Simulation summary

Compound  Symmetry  Method  Remark  Density of electronic states g(E) within roughly 0.2 eV on either side of the Fermi level [states/eV per atom]  Average vF [10⁵ m/s]  Spin polarization near the Fermi level [%]  Largest local spin magnetic moment μ_spin [μB]
tetragonal VAu₂  #139  SCAN+rVV10  not the ground state  0.603  3.630  58.77  1.979